First-principles data

With r2SCAN+rVV10 with HSE06 band edges, we obtain for Ca4As2O(001) covered by YGe(111) (remark: this method failed a lab check: a barrier's change between two metals on one substrate) a Schottky barrier to the conduction band of 0.541 eV and a Schottky barrier to the valence band of 1.32 eV.

Calculations on a Ta contact to BP(001) with r2SCAN with HSE06 band edges (remark: this method failed a lab check: a barrier's change between two contacts on one III–V crystal; this method failed a lab check: a barrier's change between two nitrides or other such compounds on Si or Ge) yield a Schottky barrier to the conduction band of 0.471 eV and a Schottky barrier to the valence band of 1.48 eV.

With r2SCAN with HSE06 band edges, we obtain for a Ta contact to Cd2SeTe(001) (remark: this method failed a lab check: a barrier's change between two contacts on one III–V crystal; this method failed a lab check: a barrier's change between two nitrides or other such compounds on Si or Ge) a Schottky barrier to the conduction band of 0.243 eV and a Schottky barrier to the valence band of 0.854 eV.

Calculations on LaSF(101) covered by In(101), fit 3 with r2SCAN+rVV10 with HSE06 band edges (remark: this method failed a lab check: a barrier's change between two metals on one substrate) yield a Schottky barrier to the conduction band of -0.0132 eV and a Schottky barrier to the valence band of 2.37 eV.

With r2SCAN+rVV10 with HSE06 band edges, we obtain for hexagonal Si3N4(10-10) covered by Sb2Te(0001) (remark: this method failed a lab check: a barrier's change between two metals on one substrate) a Schottky barrier to the conduction band of 3.65 eV and a Schottky barrier to the valence band of 2.15 eV.

With r2SCAN+rVV10 with HSE06 band edges, we obtain for MgSiAs2(100) covered by Ti2GaN(0001) (remark: this method failed a lab check: a barrier's change between two metals on one substrate) a Schottky barrier to the conduction band of 0.823 eV and a Schottky barrier to the valence band of 0.933 eV.

With r2SCAN+rVV10 with HSE06 band edges, we obtain for Fm-3m Ir(110) on P-43m Cu3TaS4(110) (remark: this method failed a lab check: a barrier's change between two metals on one substrate) a Schottky barrier to the conduction band of 1.42 eV and a Schottky barrier to the valence band of 1.42 eV.

With r2SCAN+rVV10 with HSE06 band edges, we obtain for Si3Ge(110) [diamond structure (100)] covered by Cu(100) (remark: this method failed a lab check: a barrier's change between two metals on one substrate) a Schottky barrier to the conduction band of 0.558 eV and a Schottky barrier to the valence band of 0.267 eV.

With r2SCAN+rVV10 with HSE06 band edges, we obtain for Ba3V2O8(01-12) covered by Ir2P(110) (remark: this method failed a lab check: a barrier's change between two metals on one substrate) a Schottky barrier to the conduction band of 1.75 eV and a Schottky barrier to the valence band of 3.60 eV.

Calculations on MgAl2C2(10-11) covered by Nb2C(100) with r2SCAN+rVV10 with HSE06 band edges (remark: this method failed a lab check: a barrier's change between two metals on one substrate) yield a Schottky barrier to the conduction band of 1.38 eV and a Schottky barrier to the valence band of 1.15 eV.

With r2SCAN+rVV10 with HSE06 band edges, we obtain for orthorhombic perovskite BaTiO3(100) covered by Pt(100) (remark: this method failed a lab check: a barrier's change between two metals on one substrate) a Schottky barrier to the conduction band of 0.550 eV and a Schottky barrier to the valence band of 2.97 eV.

With r2SCAN+rVV10 with HSE06 band edges, we obtain for SrZn2P2(0001) covered by Mo2GaC(0001) (remark: this method failed a lab check: a barrier's change between two metals on one substrate) a Schottky barrier to the conduction band of 0.391 eV and a Schottky barrier to the valence band of 1.05 eV.

With r2SCAN+rVV10 with HSE06 band edges, we obtain for Pm-3m FeCo(110) on F-43m InP(110) (remark: this method failed a lab check: a barrier's change between two metals on one substrate) a Schottky barrier to the conduction band of 0.0979 eV and a Schottky barrier to the valence band of 1.28 eV.

Calculations on BaSi2O5(100) covered by Pd2B(010) with r2SCAN+rVV10 with HSE06 band edges (remark: this method failed a lab check: a barrier's change between two metals on one substrate) yield a Schottky barrier to the conduction band of 2.57 eV and a Schottky barrier to the valence band of 4.11 eV.

With r2SCAN+rVV10 with HSE06 band edges, we obtain for Im-3m K(110) on C2/c Bi2Se3O10(11-1), fit 2 (remark: this method failed a lab check: a barrier's change between two metals on one substrate) a Schottky barrier to the conduction band of 0.282 eV and a Schottky barrier to the valence band of 4.41 eV.

Calculations on As2Te3(201) covered by HfTe3(001) with r2SCAN+rVV10 with HSE06 band edges (remark: this method failed a lab check: a barrier's change between two metals on one substrate) yield a Schottky barrier to the conduction band of 0.516 eV and a Schottky barrier to the valence band of 0.149 eV.

Calculations on a Pd contact to AlGaSb2(110) with r2SCAN with HSE06 band edges (remark: this method failed a lab check: a barrier's change between two contacts on one III–V crystal; this method failed a lab check: a barrier's change between two nitrides or other such compounds on Si or Ge) yield a Schottky barrier to the conduction band of 0.523 eV and a Schottky barrier to the valence band of 0.324 eV.

Calculations on 1L-MoS2 contacted by graphite with r2SCAN+rVV10 with HSE06 band edges (remark: this method failed a lab check: a barrier's change between two contacts, against spectra) yield a Schottky barrier to the conduction band of 0.356 eV and a Schottky barrier to the valence band of 1.72 eV.

Calculations on Fm-3m Ag(100) on Cmcm Sr2Ta2O7(010), fit 2 with r2SCAN+rVV10 with HSE06 band edges (remark: this method failed a lab check: a barrier's change between two metals on one substrate) yield a Schottky barrier to the conduction band of 0.129 eV and a Schottky barrier to the valence band of 4.23 eV.

With r2SCAN+rVV10 with HSE06 band edges, we obtain for CaSe(100) covered by ZrGe2(010) (remark: this method failed a lab check: a barrier's change between two metals on one substrate) a Schottky barrier to the conduction band of 0.442 eV and a Schottky barrier to the valence band of 2.40 eV.

Calculations on BiGaO3(100) covered by NiAs(10-10), fit 2 with r2SCAN+rVV10 with HSE06 band edges (remark: this method failed a lab check: a barrier's change between two metals on one substrate) yield a Schottky barrier to the conduction band of 0.503 eV and a Schottky barrier to the valence band of 2.44 eV.

Calculations on Cmcm LaRh(010) on Fm-3m SrO(100) with r2SCAN+rVV10 with HSE06 band edges (remark: this method failed a lab check: a barrier's change between two metals on one substrate) yield a Schottky barrier to the conduction band of 0.642 eV and a Schottky barrier to the valence band of 4.13 eV.

Calculations on monolayer GaSe on Ru(0001) with r2SCAN+rVV10 with HSE06 band edges (remark: this method failed a lab check: a barrier's change between two contacts, against spectra) yield a Schottky barrier to the conduction band of 0.904 eV and a Schottky barrier to the valence band of 2.08 eV.

With r2SCAN+rVV10 with HSE06 band edges, we obtain for Pm-3m HfIr3(100) on Fm-3m BaS(100) (remark: this method failed a lab check: a barrier's change between two metals on one substrate) a Schottky barrier to the conduction band of 0.330 eV and a Schottky barrier to the valence band of 2.74 eV.

With r2SCAN+rVV10 with HSE06 band edges, we obtain for ZnSe(110) covered by Pd2Si(10-10) (remark: this method failed a lab check: a barrier's change between two metals on one substrate) a Schottky barrier to the conduction band of 0.928 eV and a Schottky barrier to the valence band of 1.41 eV.

With r2SCAN+rVV10 with HSE06 band edges, we obtain for AlInAs2(112) [zincblende (110)] covered by Ag(100), fit 4 (remark: this method failed a lab check: a barrier's change between two metals on one substrate) a Schottky barrier to the conduction band of 0.658 eV and a Schottky barrier to the valence band of 0.740 eV.

Calculations on Im-3m Mo(110) on Fd-3m Si(110) with r2SCAN+rVV10 with HSE06 band edges (remark: this method failed a lab check: a barrier's change between two metals on one substrate) yield a Schottky barrier to the conduction band of 0.429 eV and a Schottky barrier to the valence band of 0.687 eV. In experiments on Mo on Si, the Schottky barrier for electrons is 0.68 eV (n-type, typical value) and the Schottky barrier for holes is 0.42 eV (p-type diffused guard ring, heavily doped).

With r2SCAN+rVV10 with HSE06 band edges, we obtain for P63/mmc Mg(0001) on R3m InSe(0001) (remark: this method failed a lab check: a barrier's change between two metals on one substrate) a Schottky barrier to the conduction band of -0.304 eV and a Schottky barrier to the valence band of 1.43 eV.

Calculations on the GaN–Al0.9B0.1O0.6N0.6 interface with r2SCAN with hybrid band edges (remark: a learned potential made the glass; this method failed a lab check: barrier for electrons) yield an electron tunneling barrier of 1.79 eV.

Calculations on I4/m Ti4O5(001) on I4/mmm Sr4P2O(001) with r2SCAN+rVV10 with HSE06 band edges (remark: this method failed a lab check: a barrier's change between two metals on one substrate) yield a Schottky barrier to the conduction band of 0.423 eV and a Schottky barrier to the valence band of 1.48 eV.

Calculations on SrHfO3(001) covered by Au(110), fit 2 with r2SCAN+rVV10 with HSE06 band edges (remark: this method failed a lab check: a barrier's change between two metals on one substrate) yield a Schottky barrier to the conduction band of 2.89 eV and a Schottky barrier to the valence band of 2.85 eV.

With r2SCAN+rVV10 with HSE06 band edges, we obtain for P21/m Ta2Se3(10-1) on Imma BaPbO3(121) (remark: this method failed a lab check: a barrier's change between two metals on one substrate) a Schottky barrier to the conduction band of -1.12 eV and a Schottky barrier to the valence band of 1.63 eV.